Computed values

[DFT (r2SCAN)] Fr2Rb2Ag4TeSe3 (Cm): formation energy = -0.78 eV per atom
[rVV10] InAl4N2As3 (I-4m2), on the lattice of GaAl4N2As3: density of states within about 0.2 eV of the Fermi level = 0.122 states/eV per atom